Simulation summary

Crystal	Symmetry	Theory	Remark	Alloy formation enthalpy from the Cmce parent compounds BaSiN2 and SrSiN2 [meV atom⁻¹]
BaSrSi2N4	Cmc21	GGA-PBE	doubtful: it includes the strain energy of another functional's geometry	11.16